Computed values

Compound & Symmetry & System & Functional & Result \\
\hline
GaRe$_5$ & Cmmm & - & MS-B86bl & average DOS within approximately ±0.2 eV of the Fermi level 0.941 states/eV per atom \\
MgTaCu4 & F-43m & +1.5% biaxial strain in the (001) plane & DFT-HSE06 & average DOS within approximately ±0.2 eV of the Fermi level 0.459 states/eV per atom \\
delta-SnAu & - & - & MVS & average DOS within approximately ±0.2 eV of the Fermi level 0.321 states/eV per atom; Fermi velocity averaged over the Fermi surface 12.20 10⁵ m/s \\
PdTa$_2$Sb$_3$ & P-4m2 & in the unit cell of Hf$_2$PdSb$_3$ & DFT-r2SCAN & average DOS within approximately ±0.2 eV of the Fermi level 0.703 states/eV per atom; isotropic shear modulus μ (Hill approximation) 45.72 GPa; VRH Young's modulus 118.1 GPa; single-crystal elastic constant C11 134.1 GPa; single-crystal elastic constant C12 73.18 GPa; single-crystal elastic constant C13 66.74 GPa \\
Al$_2$InZnMg & I4mm & - & DFT-r2SCAN & average DOS within approximately ±0.2 eV of the Fermi level 0.235 states/eV per atom \\
Co2C & Pnnm & - & SCAN & average DOS within approximately ±0.2 eV of the Fermi level 0.888 states/eV per atom \\
Mg3Pd4Al2 & P-3m1 & - & optB86b-vdW & average DOS within approximately ±0.2 eV of the Fermi level 0.358 states/eV per atom \\
NiCe & Cmcm & +0.5% uniaxial deformation along [010] & DFT-HSE06 & average DOS within approximately ±0.2 eV of the Fermi level 0.733 states/eV per atom; Fermi velocity averaged over the Fermi surface 2.917 10⁵ m/s \\